First-principles data

1. first transition state in the aqueous cleavage of the Si-N bond of Si(NHSiH3)(OSiH3)(OH)-NHSiH3 (a cluster model of silicon oxynitride) by HF with H3O⁺, 3 further explicit waters, etchant at 1 mol/L, its parts already together, associative path; at this point: Si-F forms and H transfer: ωB97M-V/SMD//B3LYP-D4 Si-N WBO (bond to leaving group) 0.53, IAO charge on the central Si atom 1.85 e, IAO charge on the leaving N -0.94 e, Si-F WBO (bond being formed) 0.09
2. second intermediate formed during Si–N scission of the Si3N4 model cluster Si(NH2)3-NH2 by NH2O⁻ in water, 3 further explicit waters, etchant at 1 mol/L, associative path; at this point: adduct: ωB97M-V/SMD//B3LYP-D4 Si-N WBO (bond to leaving group) 0.39, IAO charge on the central Si atom 1.71 e, IAO charge on the leaving N -0.78 e, Si-O WBO (newly formed bond) 0.54
3. the intermediate in the aqueous cleavage of the Si-N bond of Si(OH)3-NHSiF3 (a cluster model of silicon nitride) by acid hydrolysis with H3O⁺, 3 further explicit waters, etchant at 1 mol/L, associative path; at this point: adduct: ωB97M-V/SMD//B3LYP-D4 Si-N WBO (bond to leaving group) 0.37, IAO charge on the central Si atom 1.88 e, IAO charge on the leaving N -0.98 e
4. fifth transition state in the aqueous cleavage of the Si-N bond of Si(SiH3)(NH2)2-NHSiH3 (a cluster model of silicon-rich nitride) by HF2⁻, 3 further explicit waters, etchant at 1 mol/L, associative path; at this point: Si-N breaks: ωB97M-V/SMD//B3LYP-D4 Si-N WBO (bond to leaving group) 0.14, IAO charge on the central Si atom 1.53 e, IAO charge on the leaving N -0.98 e
5. fourth transition state in the aqueous cleavage of the Si-N bond of SiF3-NHSiH3 (a cluster model of silicon nitride) by water (helped by F⁻), 3 further explicit waters, etchant at 1 mol/L, associative path; at this point: Si-F breaks: ωB97M-V/SMD//B3LYP-D4 Si-N WBO (bond to leaving group) 0.45, IAO charge on the central Si atom 1.97 e, IAO charge on the leaving N -0.95 e
6. sixth transition state in the aqueous cleavage of the Si-N bond of Si(NH2)2F-NHSiH3 (a cluster model of silicon nitride) by HF with acetic acid, 3 further explicit waters, etchant at 1 mol/L, its parts already together, associative path; at this point: Si-N breaks: ωB97M-V/SMD//B3LYP-D4 Si-N WBO (bond to leaving group) 0.07, IAO charge on the central Si atom 1.94 e, IAO charge on the leaving N -1.02 e
7. third intermediate in the aqueous cleavage of the Si-N bond of Si(OSiH3)2(NH2)-NHSiH3 (a cluster model of silicon oxynitride) by F⁻, 3 further explicit waters, etchant at 1 mol/L, associative path; at this point: adduct: ωB97M-V/SMD//B3LYP-D4 Si-N WBO (bond to leaving group) 0.61, IAO charge on the central Si atom 1.79 e, IAO charge on the leaving N -1.18 e, Si-F WBO (newly formed bond) 0.47
8. sixth transition state in the aqueous cleavage of the Si-N bond of Si(NH2)2F-NHSiH3 (a cluster model of silicon nitride) by H3PO4, 2 further explicit waters, etchant at 1 mol/L, associative path; at this point: Si-N breaks: ωB97M-V/SMD//B3LYP-D4 Si-N WBO (bond to leaving group) 0.04, IAO charge on the central Si atom 1.91 e, IAO charge on the leaving N -1.03 e
9. sixth transition state in the aqueous cleavage of the Si-N bond of Si(NH2)2F-NHSiH3 (a cluster model of silicon nitride) by water (helped by HF), 3 further explicit waters, etchant at 1 mol/L, associative path; at this point: 2 H transfers: ωB97M-V/SMD//B3LYP-D4 Si-N WBO (bond to leaving group) 0.56, IAO charge on the central Si atom 1.81 e, IAO charge on the leaving N -1.09 e
10. fifth transition state in the aqueous cleavage of the Si-N bond of Si(NHSiH3)2(OH)-NHSiH3 (a cluster model of silicon nitride) by HF with H3PO4, 3 further explicit waters, etchant at 1 mol/L, its parts already together, associative path; at this point: Si-N breaks: ωB97M-V/SMD//B3LYP-D4 Si-N WBO (bond to leaving group) 0.17, IAO charge on the central Si atom 1.86 e, IAO charge on the leaving N -0.99 e
11. second transition state in the aqueous cleavage of the Si-N bond of Si(OSiH3)(NH2)2-NHSiH3 (a cluster model of silicon oxynitride) by F⁻, 3 further explicit waters, etchant at 1 mol/L, associative path; at this point: H transfer: ωB97M-V/SMD//B3LYP-D4 Si-N WBO (bond to leaving group) 0.48, IAO charge on the central Si atom 1.78 e, IAO charge on the leaving N -1.03 e
12. third TS of aqueous Si–N bond scission by NH3 in Si(NH2)2(OH)-NHSiH3 (a molecular model of silicon nitride), 3 further explicit waters, etchant at 1 mol/L, associative path; at this point: H transfer: ωB97M-V/SMD//B3LYP-D4 Si-N WBO (bond to leaving group) 0.40, IAO charge on the central Si atom 1.72 e, IAO charge on the leaving N -0.94 e
13. the third transition state in the aqueous cleavage of the Si-N bond of Si(NHSiH3)2(OH)-NHSiH3 (a cluster model of silicon nitride) by H3PO4, 3 further explicit waters, etchant at 1 mol/L, associative path; at this point: Si-N breaks: ωB97M-V/SMD//B3LYP-D4 Si-N WBO (bond to leaving group) 0.15, IAO charge on the central Si atom 1.82 e, IAO charge on the leaving N -0.99 e
14. second TS of Si-N bond scission by the HF2⁻ ion in aqueous solution (SiF3-NH2 cluster model of silicon nitride), 3 further explicit waters, etchant at 1 mol/L, associative path; at this point: 2 H transfers: ωB97M-V/SMD//B3LYP-D4 Si-N WBO (bond to leaving group) 0.66, IAO charge on the central Si atom 2.04 e, IAO charge on the leaving N -0.94 e
15. intermediate IM1 of aqueous-phase Si–N cleavage by HF in the Si3N4 model cluster Si(NH2)3-NHSiH3, 3 further explicit waters, etchant at 1 mol/L, associative path; at this point: adduct: ωB97M-V/SMD//B3LYP-D4 Si-N WBO (bond to leaving group) 0.74, IAO charge on the central Si atom 1.77 e, IAO charge on the leaving N -1.18 e, Si-F WBO (newly formed bond) 0.47
16. the third transition state in the aqueous cleavage of the Si-N bond of Si(SiH3)(NH2)2-NHSiH3 (a cluster model of silicon-rich nitride) by water, 3 further explicit waters, in pure water, associative path; at this point: H transfer: ωB97M-V/SMD//B3LYP-D4 Si-N WBO (bond to leaving group) 0.39, IAO charge on the central Si atom 1.39 e, IAO charge on the leaving N -0.95 e
17. first intermediate in the aqueous cleavage of the Si-N bond of Si(SiH3)2(NH2)-NHSiH3 (a cluster model of silicon-rich nitride) by acid hydrolysis with H3O⁺, 3 further explicit waters, etchant at 1 mol/L, associative path; at this point: adduct: ωB97M-V/SMD//B3LYP-D4 Si-N WBO (bond to leaving group) 0.77, IAO charge on the central Si atom 0.94 e, IAO charge on the leaving N -1.14 e, Si-O WBO (newly formed bond) 0.54
18. third transition state in the aqueous cleavage of the Si-N bond of Si(OH)3-N(SiH3)2 (a cluster model of silicon nitride) by HF with acetic acid, 3 further explicit waters, etchant at 1 mol/L, its parts already together, associative path; at this point: Si-N breaks: ωB97M-V/SMD//B3LYP-D4 Si-N WBO (bond to leaving group) 0.20, IAO charge on the central Si atom 1.94 e, IAO charge on the leaving N -1.14 e
19. first intermediate in the aqueous cleavage of the Si-N bond of Si(OSi(OH)3)(OH)2-NHSiH3 (a cluster model of nitride with silica on it) by OH⁻, 3 further explicit waters, etchant at 1 mol/L, associative path; at this point: adduct: ωB97M-V/SMD//B3LYP-D4 Si-N WBO (bond to leaving group) 0.70, IAO charge on the central Si atom 1.82 e, IAO charge on the leaving N -1.17 e
20. intermediate in the aqueous cleavage of the Si-N bond of Si(OSi(OH)3)(OH)2-NHSiH3 (a cluster model of nitride with silica on it) by water (helped by H3PO4), 3 further explicit waters, etchant at 1 mol/L, associative path; at this point: adduct: ωB97M-V/SMD//B3LYP-D4 Si-N WBO (bond to leaving group) 0.43, IAO charge on the central Si atom 1.87 e, IAO charge on the leaving N -0.93 e
21. the intermediate in the aqueous cleavage of the Si-N bond of Si(NHSiH3)2(OH)-NHSiH3 (a cluster model of silicon nitride) by HCl, 3 further explicit waters, etchant at 1 mol/L, its parts already together, associative path; at this point: adduct: ωB97M-V/SMD//B3LYP-D4 Si-N WBO (bond to leaving group) 0.48, IAO charge on the central Si atom 1.67 e, IAO charge on the leaving N -0.94 e, Si-Cl WBO (newly formed bond) 0.40
22. first-formed intermediate of the etch step in which aqueous NH2O⁻ breaks the Si-N linkage of the silicon nitride model compound SiF3-NHSiH3, 3 further explicit waters, etchant at 1 mol/L, associative path; at this point: adduct: ωB97M-V/SMD//B3LYP-D4 Si-N WBO (bond to leaving group) 0.80, IAO charge on the central Si atom 1.95 e, IAO charge on the leaving N -1.19 e
23. fifth transition state in the aqueous cleavage of the Si-N bond of Si(NHSiH3)2F-NHSiH3 (a cluster model of silicon nitride) by water (helped by H2SO4), 3 further explicit waters, etchant at 1 mol/L, its parts already together, associative path; at this point: Si-O breaks: ωB97M-V/SMD//B3LYP-D4 Si-N WBO (bond to leaving group) 0.70, IAO charge on the central Si atom 1.79 e, IAO charge on the leaving N -1.20 e
24. first transition state in the aqueous cleavage of the Si-N bond of Si(NH2)3-N(SiH3)2 (a cluster model of silicon nitride) by HF with H3O⁺, 3 further explicit waters, etchant at 1 mol/L, its parts already together, associative path; at this point: Si-O forms: ωB97M-V/SMD//B3LYP-D4 Si-N WBO (bond to leaving group) 0.86, IAO charge on the central Si atom 1.77 e, IAO charge on the leaving N -1.31 e, Si-O WBO (bond being formed) 0.03